Computed values

Q: What does PBEsol on r²SCAN geometries give for vacancy-mediated migration of niobium in vanadium(III) nitride (VN) in P6̄m2 (on the V sublattice, in a pair with one V vacancy) (remark: not checked against measurements; activation energies built on it missed their lab check)?
A: The barrier to migration parallel to the (001) plane is 3.05 eV, the E_m (3D), upper bound is 3.32 eV and the highest saddle-point energy for solute jumps, relative to the most stable solute–vacancy pair is 3.05 eV.